Calculated properties

crystal & case & theory & effective CN of Sn & average first-shell bond length of Sn [Å] & effective CN of Hf & average first-shell bond length of Hf [Å] & effective CN of Zr & average first-shell bond length of Zr [Å] \\
\hline
polar orthorhombic (Pca21) Hf$_{0.5}$Zr$_{0.5}$O$_{2}$ with Sn on 6.25% of the cation sites & (111) film, biaxial strain ε = +2%, one quasi-random cation arrangement in a Hf$_{15}$Zr$_{15}$Sn$_{2}$O$_{64}$ cell & r2SCAN+rVV10 & 6.0 & 2.094 & 6.6 & 2.137 & 6.6 & 2.152 \\